Computed values

Zr3Ta2C5, (100) slab, film thickness ~14 Å, {211}-oriented with respect to the parent cubic axes, Mo in place of the outermost Ta / DFT-HSE06 / work function φ 4.71 eV
triclinic Hg3As2Cl2 (P-1, no. 2), sulfur substituting for arsenic, substitution level 1/10 / r2SCAN+D3(BJ) / unit-cell edge length a 4.299 Å / lattice constant b 6.029 Å / c 8.241 Å / average of the 3 shortest interatomic distances from the doping site 2.497 Å / lattice volume change on a per-atom basis -1.270 %
hexagonal Zr6Ga2Al(10-10) slab (P-62m, no. 189), t_film = 13.0 Å / DFT-HSE06 / calculated bandgap energy 0.00 eV
Ni4CuAl5 (P4/mmm) / MACE-MPA-0 (machine-learned potential) / mean atomic volume 12.2 Å^3/atom
NiAs-type IrSb(11-20) slab, t_film = 6.0 Å / r2SCAN+SOC (remark: doubtful: it includes the strain energy of another functional's geometry) / surface formation energy 1.26 J m⁻²
tetragonal Hf3Zr2CN4(110) slab (I4mm, no. 107), t_film = 4.5 Å / DFT-HSE06 / work function φ 2.69 eV
orthorhombic In2AlNP2(010) slab (Imm2, no. 44), t_film = 7.9 Å / DFT-PBEsol / CBM depth below vacuum 4.36 eV
monoclinic TlFeS2 (C2/m, no. 12), neutral vacancy on the sulfur sublattice (site 1 of 2), 32 atoms/cell / DFT-r2SCAN (remark: doubtful) / mean outward NN displacement Δr around the defect 0.406 Å / maximum host-atom displacement Δr_max 0.570 Å